Simulation summary

At the MS2 level, Ru2Co2Pt3Ge2Si2 in P3m1 shows a net spin moment of 0.3 μ_B/atom.
At the r²SCAN level, a (100) slab of LiMnAs in P4/nmm (film thickness 7.6 Å) (remark: not the ground state) shows a net spin moment of 1.2 μ_B/atom.
According to r²SCAN, the (110) surface of Ti2MnCo in P4/mmm (8.4 Å film) (remark: doubtful) has a net spin moment of 0.4 μ_B/atom.
According to r2SCAN+rVV10, Co₅AgPd in P2₁/m has a net spin moment of 1.4 μ_B/atom.